colquiriite-type LiCaCrF6 by r2SCAN+U (remark: the magnetic order is undecided) => magnetic moment 0.3 μB/atom